First-principles data

Ca2Sb2O7 (space group Fd-3m), substitutional germanium impurity at the antimony site, 1-in-8 replacement by r2SCAN meta-GGA → maximum site-projected spin moment 0.235 Bohr magnetons
cesium iron fluoride CsFeF4 (space group P4/nmm) by PBEsol+U (remark: not the ground state) → maximum site-projected spin moment 3.969 Bohr magnetons
lithium scandium niobium oxide LiSc2NbO6 (space group R3), substitutional titanium impurity at the niobium site, 1-in-4 replacement by r²SCAN+D3(BJ)-ATM (remark: doubtful: differences from other cells or methods may come from unequal k-meshes, smearings or other settings) → maximum site-projected spin moment 0.268 Bohr magnetons
cesium nickel arsenide Cs4NiAs2 (space group R-3m) by r2SCAN meta-GGA → maximum site-projected spin moment 1.056 Bohr magnetons
BaGd2PdO5 (space group P4/mbm) by PBEsol+SOC (remark: doubtful) → maximum site-projected spin moment 6.726 Bohr magnetons, maximum on-site orbital magnetic moment (absolute value) 0.018 Bohr magnetons
indium gallium aluminum phosphide In3GaAl3P7 (space group Cm), neutral phosphorus vacancy (site 1 of 7), 42-atom host supercell by r²SCANh → maximum site-projected spin moment 0.118 Bohr magnetons
Fr2NaFeCl6 (space group Fm-3m) by DFT (PBEsol) → maximum site-projected spin moment 3.899 Bohr magnetons
iron bismuth tin oxide FeBi2SnO6 (space group P21/c), (010) face, 6.0 Å slab by PBEsol+U → maximum site-projected spin moment 3.646 Bohr magnetons
K3TiCl6 (space group R-3) by r²SCAN+D3(BJ)-ATM → maximum site-projected spin moment 0.877 Bohr magnetons
rubidium neodymium sulfide RbNdS2 (space group R-3m) by DFT (PBEsol) → maximum site-projected spin moment 2.911 Bohr magnetons
β-SeO2 (space group Pmc21), substitutional niobium impurity at the selenium site (site 1 of 2), 1-in-8 replacement by r²SCAN+rVV10 (remark: doubtful) → maximum site-projected spin moment 0.430 Bohr magnetons
nickel rhenium oxide NiRe2O8 (space group P-3m1), sheet, thickness 1 layer by rMS-RPBEl → maximum site-projected spin moment 1.682 Bohr magnetons